Within GGA-PBEsol, Ta$_5$Nb$_2$ (#166) is found to have a volume of 17.6 Å³/atom. Within PBEsol on HSE06 bands+SOC, ZnGeO$_3$ (#38) (uniaxially strained by +2% along [010]) is found to have an electron mobility at 300 K (mean over directions) of 136.7 cm²/(V s), an electron mobility at 300 K (along the stress) of 128.7 cm²/(V s) and an electron mobility at 300 K (across the stress, on average) of 140.6 cm²/(V s).